First-principles data

When N diffusion along the coincidence interface of Ir(111) with O-terminated α-quartz SiO2(0001) (matched at 13:4 surface cells, rotated by 13.9°, SiO2 strained by -0.4% and -0.4%) is calculated with PBEsol (remark: the same calculation in r2SCAN missed its lab check; an idealized interface; some host atoms leave their sites in the lowest form), the energy of the interstitial N above the most stable state of N there is 0.00 eV.